Task: estimate the r2SCAN result for CaRu2SO5 [Cm] (remark: doubtful: it includes the strain energy of another functional's geometry).
Answer: enthalpy of mixing ΔH_mix from the P-31m end members CaRu2O6 and CaRu2S6 66.1 meV atom⁻¹